We ran ωB97M-V//r2SCAN+rVV10 on the reaction O-WF5* + H2O + H2O → O-WF4(OH)* + HF + H2O (co-reactant's ligand exchange; following O-H* + WF6 → O-WF5* + HF; the grafted W is bonded to one O of the surface) on α-cristobalite SiO2(101) with single silanols (one OH per surface Si) at 4.9 per nm² (surface supercell of 1.63 nm²) (remark: not checked against measurements) and found that its coadsorption energy Eco-ads of both molecules before they react, negative if bound is -1.29 eV, its reaction energy ΔE, separated reactants → separated products is 0.07 eV, its E(separated products, best site found) − E(separated reactants) is -0.05 eV, its reaction energy from separated reactants to adsorbed products, before desorption is -1.20 eV and its desorption energy E_des of both volatile products is 1.27 eV.